scalar-relativistic LDA run on an isolated pair of neutral Li atoms, lowest electronic state found, head-on collision, by centre-of-mass energy (remark: not checked against measurements) finished: minimum internuclear distance at a collision energy of 1000 eV = 0.0861 Å
scalar-relativistic ωB97M-V run on pair of neutral Na and Os atoms in vacuum, energies in the center-of-mass system, collision at zero impact parameter, lowest state found (remark: not checked against measurements; lacks spin-orbit coupling, which matters here) finished: minimum internuclear distance at a collision energy of 1 eV = 1.982 Å, minimum internuclear distance at a collision energy of 3 eV = 1.810 Å, minimum internuclear distance at a collision energy of 10 eV = 1.534 Å, minimum internuclear distance at a collision energy of 30 eV = 1.268 Å, minimum internuclear distance at a collision energy of 100 eV = 0.994 Å
scalar-relativistic MP2 run on pair of neutral Sr and Y atoms in vacuum, energies in the center-of-mass system, collision at zero impact parameter, lowest state found (remark: not checked against measurements) finished: minimum internuclear distance at a collision energy of 30 eV = 1.523 Å, minimum internuclear distance at a collision energy of 100 eV = 1.191 Å, minimum internuclear distance at a collision energy of 300 eV = 0.909 Å, minimum internuclear distance at a collision energy of 1000 eV = 0.641 Å
scalar-relativistic ωB97M-V run on Ir + Ir system (two neutral atoms in free space), energies in the center-of-mass system, collision at zero impact parameter, lowest state found (remark: not checked against measurements) finished: minimum internuclear distance at a collision energy of 1000 eV = 0.775 Å, minimum internuclear distance at a collision energy of 3000 eV = 0.587 Å
scalar-relativistic Hartree-Fock run on an isolated pair of neutral H and O atoms, lowest electronic state found, head-on collision, by centre-of-mass energy (remark: not checked against measurements) finished: minimum internuclear distance at a collision energy of 1000 eV = 0.0766 Å
scalar-relativistic Hartree-Fock run on an isolated pair of neutral C and As atoms, lowest electronic state found, head-on collision, by centre-of-mass energy (remark: not checked against measurements) finished: minimum internuclear distance at a collision energy of 1000 eV = 0.3717 Å, minimum internuclear distance at a collision energy of 3000 eV = 0.2263 Å
scalar-relativistic MP2 run on pair of neutral As and Y atoms in vacuum, energies in the center-of-mass system, collision at zero impact parameter, lowest state found (remark: not checked against measurements) finished: minimum internuclear distance at a collision energy of 1 eV = 1.911 Å, minimum internuclear distance at a collision energy of 3 eV = 1.834 Å, minimum internuclear distance at a collision energy of 10 eV = 1.648 Å, minimum internuclear distance at a collision energy of 100 eV = 1.114 Å, minimum internuclear distance at a collision energy of 300 eV = 0.851 Å, minimum internuclear distance at a collision energy of 1000 eV = 0.618 Å
scalar-relativistic r2SCAN run on pair of neutral S and Ni atoms in vacuum, energies in the center-of-mass system, collision at zero impact parameter, lowest state found (remark: not checked against measurements) finished: minimum internuclear distance at a collision energy of 1000 eV = 0.4741 Å, minimum internuclear distance at a collision energy of 3000 eV = 0.3186 Å
scalar-relativistic ωB97M-V run on an isolated pair of neutral Li and Ti atoms, lowest electronic state found, head-on collision, by centre-of-mass energy (remark: not checked against measurements) finished: minimum internuclear distance at a collision energy of 1 eV = 1.798 Å, minimum internuclear distance at a collision energy of 3 eV = 1.488 Å, minimum internuclear distance at a collision energy of 10 eV = 1.147 Å, minimum internuclear distance at a collision energy of 30 eV = 0.898 Å, minimum internuclear distance at a collision energy of 100 eV = 0.628 Å, minimum internuclear distance at a collision energy of 300 eV = 0.4181 Å
scalar-relativistic ωB97M-V run on pair of neutral Ni and Nb atoms in vacuum, energies in the center-of-mass system, collision at zero impact parameter, lowest state found (remark: not checked against measurements) finished: minimum internuclear distance at a collision energy of 1000 eV = 0.601 Å, minimum internuclear distance at a collision energy of 3000 eV = 0.4214 Å
scalar-relativistic PBE0 run on pair of neutral Mo and Pd atoms in vacuum, energies in the center-of-mass system, collision at zero impact parameter, lowest state found (remark: not checked against measurements) finished: minimum internuclear distance at a collision energy of 1000 eV = 0.688 Å, minimum internuclear distance at a collision energy of 3000 eV = 0.4875 Å
scalar-relativistic PBE0 run on pair of neutral Mo and Hf atoms in vacuum, energies in the center-of-mass system, collision at zero impact parameter, lowest state found (remark: not checked against measurements) finished: minimum internuclear distance at a collision energy of 300 eV = 0.930 Å, minimum internuclear distance at a collision energy of 1000 eV = 0.702 Å, minimum internuclear distance at a collision energy of 3000 eV = 0.519 Å
scalar-relativistic Hartree-Fock run on an isolated pair of neutral Co and Tl atoms, lowest electronic state found, head-on collision, by centre-of-mass energy (remark: not checked against measurements) finished: minimum internuclear distance at a collision energy of 300 eV = 0.896 Å, minimum internuclear distance at a collision energy of 1000 eV = 0.661 Å, minimum internuclear distance at a collision energy of 3000 eV = 0.484 Å
scalar-relativistic Hartree-Fock run on pair of neutral N and Os atoms in vacuum, energies in the center-of-mass system, collision at zero impact parameter, lowest state found (remark: not checked against measurements; lacks spin-orbit coupling, which matters here) finished: minimum internuclear distance at a collision energy of 1 eV = 1.466 Å, minimum internuclear distance at a collision energy of 3 eV = 1.366 Å, minimum internuclear distance at a collision energy of 10 eV = 1.222 Å, minimum internuclear distance at a collision energy of 30 eV = 1.057 Å, minimum internuclear distance at a collision energy of 100 eV = 0.854 Å
scalar-relativistic Hartree-Fock run on pair of neutral S and Pd atoms in vacuum, energies in the center-of-mass system, collision at zero impact parameter, lowest state found (remark: not checked against measurements) finished: minimum internuclear distance at a collision energy of 1 eV = 1.804 Å, minimum internuclear distance at a collision energy of 3 eV = 1.683 Å, minimum internuclear distance at a collision energy of 10 eV = 1.485 Å, minimum internuclear distance at a collision energy of 30 eV = 1.261 Å, minimum internuclear distance at a collision energy of 100 eV = 1.007 Å, minimum internuclear distance at a collision energy of 300 eV = 0.792 Å
scalar-relativistic PBE0 run on pair of neutral P and Hg atoms in vacuum, energies in the center-of-mass system, collision at zero impact parameter, lowest state found (remark: not checked against measurements) finished: minimum internuclear distance at a collision energy of 1000 eV = 0.594 Å, minimum internuclear distance at a collision energy of 3000 eV = 0.4151 Å